pristine Si(001)(2×1), band of the scissor of PH2 bonded to Ge (one mode per cell) at the reacting site after the step PH3(g) → PH2* + H* (at the two atoms of one dimer (bare Ge and bare Ge)), 2.4 nm² cell; rev-vdW-DF2 (remark: the product may have lower forms); wave number (harmonic) 1050 cm-1